DFT results

Compound, Space group, System, Theory, Workfunction [eV]
MoRu2, Cmcm, (010) surface, r²SCAN, 4.43
LiPrSb, Pnma, (101) surface, r²SCAN, 3.28